Simulation summary

Formula  Space group  Case  Method  Remark  Result
Ga2InN2As  Imm2  (100) surface, 5.2 Å film  HSE  doubtful  calculated band gap 0.30 eV
PbMg2F6  P-31m  -  r²SCAN  -  energy of formation -3.43 eV/atom
Ni2Pd2ScY11  Pm  far pair  HSE  doubtful: it includes the strain energy of another functional's geometry  interaction energy of the pair (negative for attraction) -0.098 eV
Ag2PbBr4  C2/m  -  WC  -  calculated smallest direct gap 2.402 eV